DFT results

* freestanding Hf<sub>0.5</sub>Zr<sub>0.5</sub>O<sub>2</sub> membrane with (111) faces and 10 cation layers, derived from the polar oIII polymorph (Pca2_1), polar axis c, Hf and Zr in alternate planes, with 1 × (OH⁻ added on the positive face and H⁺ added on the negative face) per 45 Å² cell: LDA on r²SCAN+rVV10 geometries (remark: not checked against measurements; sensitive to the arrangement of H) vacuum level (VL) offset of the +P face with respect to the −P face 0.83 eV